{"compound": "HfP2O7", "space_group": "P-1", "method": "r²SCAN shifted to the HSE06 gap", "RI at 589 nm (vibration direction 32° from b)": 1.60, "589 nm refractive index for polarization 32° off the c-axis": 1.62, "index of refraction at 589 nm along a principal axis tilted 30° from a": 1.63}